{"formula": "ordered In0.25Ga0.75N", "sg": "P3m1, no. 156", "case": "Ga interstitial, assuming phase equilibrium with the bulk decomposition products", "xc": "r2SCAN with HSE06 band edges", "remark": "further charges may be stable", "ΔH_f (E_F = E_VBM + E_g/2) [eV]": 4.68}
{"formula": "Cu8BaP4", "sg": "I4/m, no. 87", "case": "(001)-oriented surface, Cu8BaP4 termination above Cu8BaP4", "xc": "r2SCAN", "vacuum work function [eV]": 4.3}
{"formula": "MgCu2SiTeSe3", "sg": "Cm, no. 8", "case": "(11-1)-oriented surface, half a plane of Mg termination above Se", "xc": "r2SCAN", "average surface formation energy [J m⁻²]": 0.45, "mean tensile surface stress τ (in-plane average) [N/m]": 0.1}
{"formula": "NiSi3P3", "sg": "P21, no. 4", "case": "(010)-oriented surface, half a plane of Si termination above Si and 2 Si", "xc": "r2SCAN", "vacuum work function [eV]": 5.1}
{"formula": "ordered Sr0.25Ca0.75Te", "sg": "Cmmm, no. 65", "case": "(201)-oriented surface, SrCa3Te4 termination above SrCa3Te4", "xc": "r2SCAN+rVV10", "E_surf [J m⁻²]": 0.5}
{"formula": "Al3Sr3Ge2SbO14", "sg": "P321, no. 150", "case": "F-on-O substitution, Wyckoff position 2d (1/3, 2/3, 0.82)", "xc": "r2SCAN with HSE06 band edges", "FWHM at 300 K of the luminescence from hole capture by a centre of charge -1 [eV]": 0.80}
{"formula": "monoclinic hafnium oxide", "case": "defect pair of a La-on-Hf substitution and an Y-on-Hf substitution", "xc": "HSE06", "remark": "the host may rearrange around La_Hf–Y_Hf(+1); a lower state of La_Hf–Y_Hf(+1) may be missing; the host may rearrange around La_Hf–Y_Hf(0)", "(+/0) defect level above the top of the valence band [eV]": 0.59, "(+/0) defect level below the bottom of the conduction band [eV]": 5.10}
{"formula": "BaSF", "sg": "C2/m, no. 12", "xc": "r2SCAN", "formation energy [eV atom⁻¹]": -2.9}